Calculated properties

tetragonal strontium rhodium copper antimonide (Sr2RhCu3Sb4) in #115
functional: r2SCAN
imaginary part of the interband dielectric function at 0.5 eV: 98
imaginary part of the interband dielectric function at 0.75 eV: 51
imaginary part of the interband dielectric function at 1 eV: 27
imaginary part of the interband dielectric function at 1.25 eV: 14
imaginary part of the interband dielectric function at 1.5 eV: 9.0
imaginary part of the interband dielectric function at 2 eV: 7.2

trigonal strontium scandium vanadium oxide (Sr3ScV2O9) in #164
functional: r2SCAN+U
imaginary part of the interband dielectric function at 3 eV: 4.9
imaginary part of the interband dielectric function at 5 eV: 3.6

tetragonal CrPt6Sn intermetallic in #123
functional: r2SCAN
imaginary part of the interband dielectric function at 0.5 eV: 68
imaginary part of the interband dielectric function at 0.75 eV: 38
imaginary part of the interband dielectric function at 1 eV: 30
imaginary part of the interband dielectric function at 1.25 eV: 29
imaginary part of the interband dielectric function at 1.5 eV: 33
imaginary part of the interband dielectric function at 2 eV: 28

HfIr4Zn2Sn in P4/mmm
functional: r2SCAN
imaginary part of the interband dielectric function at 0.5 eV: 43
imaginary part of the interband dielectric function at 0.75 eV: 49
imaginary part of the interband dielectric function at 1 eV: 39
imaginary part of the interband dielectric function at 1.25 eV: 22
imaginary part of the interband dielectric function at 1.5 eV: 21
imaginary part of the interband dielectric function at 2 eV: 19

YScAu2 in P4/mmm
functional: r2SCAN
imaginary part of the interband dielectric function at 0.5 eV: 76
imaginary part of the interband dielectric function at 0.75 eV: 50
imaginary part of the interband dielectric function at 1 eV: 23
imaginary part of the interband dielectric function at 1.25 eV: 11
imaginary part of the interband dielectric function at 1.5 eV: 7.2
imaginary part of the interband dielectric function at 2 eV: 7.2

tetragonal thallium radium oxide (Tl2Ra3O6) in #139
functional: r2SCAN
imaginary part of the interband dielectric function at 3 eV: 1.7
imaginary part of the interband dielectric function at 5 eV: 2.3

cubic tantalum aluminum carbide (Ta3Al2C) in #213
functional: r2SCAN
imaginary part of the interband dielectric function at 0.5 eV: 102
imaginary part of the interband dielectric function at 0.75 eV: 30
imaginary part of the interband dielectric function at 1 eV: 29
imaginary part of the interband dielectric function at 1.25 eV: 24
imaginary part of the interband dielectric function at 1.5 eV: 27
imaginary part of the interband dielectric function at 2 eV: 25

tetragonal Zr3Rh2 intermetallic in #123
functional: r2SCAN
imaginary part of the interband dielectric function at 0.5 eV: 91
imaginary part of the interband dielectric function at 0.75 eV: 68
imaginary part of the interband dielectric function at 1 eV: 42
imaginary part of the interband dielectric function at 1.25 eV: 33
imaginary part of the interband dielectric function at 1.5 eV: 25
imaginary part of the interband dielectric function at 2 eV: 15

tetragonal RuRh4Ga5 intermetallic in #123
functional: r2SCAN
imaginary part of the interband dielectric function at 3 eV: 13
imaginary part of the interband dielectric function at 5 eV: 5.0

tetragonal titanium ruthenium gallium boride (Ti2Ru5GaB2) in #127
functional: r2SCAN
imaginary part of the interband dielectric function at 0.5 eV: 54
imaginary part of the interband dielectric function at 0.75 eV: 26
imaginary part of the interband dielectric function at 1 eV: 23
imaginary part of the interband dielectric function at 1.25 eV: 21
imaginary part of the interband dielectric function at 1.5 eV: 20
imaginary part of the interband dielectric function at 2 eV: 28

AgGa6Al5 in C2/m
functional: r2SCAN
imaginary part of the interband dielectric function at 0.5 eV: 183
imaginary part of the interband dielectric function at 0.75 eV: 96
imaginary part of the interband dielectric function at 1 eV: 60
imaginary part of the interband dielectric function at 1.25 eV: 50
imaginary part of the interband dielectric function at 1.5 eV: 46
imaginary part of the interband dielectric function at 2 eV: 36

monoclinic magnesium gallium silicide (Mg8Ga2Si) in #12
functional: r2SCAN
imaginary part of the interband dielectric function at 0.5 eV: 42
imaginary part of the interband dielectric function at 0.75 eV: 23
imaginary part of the interband dielectric function at 1 eV: 30
imaginary part of the interband dielectric function at 1.25 eV: 37
imaginary part of the interband dielectric function at 1.5 eV: 43
imaginary part of the interband dielectric function at 2 eV: 37

Mg2Pd3Cu in P-3m1
functional: r2SCAN
imaginary part of the interband dielectric function at 3 eV: 8.4
imaginary part of the interband dielectric function at 5 eV: 5.1

tetragonal LaTiPd6 intermetallic in #123
functional: r2SCAN
imaginary part of the interband dielectric function at 0.5 eV: 8.9
imaginary part of the interband dielectric function at 0.75 eV: 8.6
imaginary part of the interband dielectric function at 1 eV: 14
imaginary part of the interband dielectric function at 1.25 eV: 25
imaginary part of the interband dielectric function at 1.5 eV: 34
imaginary part of the interband dielectric function at 2 eV: 31

Pd5PtSn2 in Pbam
functional: r2SCAN
imaginary part of the interband dielectric function at 0.5 eV: 44
imaginary part of the interband dielectric function at 0.75 eV: 39
imaginary part of the interband dielectric function at 1 eV: 40
imaginary part of the interband dielectric function at 1.25 eV: 54
imaginary part of the interband dielectric function at 1.5 eV: 56
imaginary part of the interband dielectric function at 2 eV: 36

orthorhombic V4WRu3 intermetallic in #47
functional: r2SCAN
imaginary part of the interband dielectric function at 0.5 eV: 69
imaginary part of the interband dielectric function at 0.75 eV: 56
imaginary part of the interband dielectric function at 1 eV: 48
imaginary part of the interband dielectric function at 1.25 eV: 43
imaginary part of the interband dielectric function at 1.5 eV: 43
imaginary part of the interband dielectric function at 2 eV: 36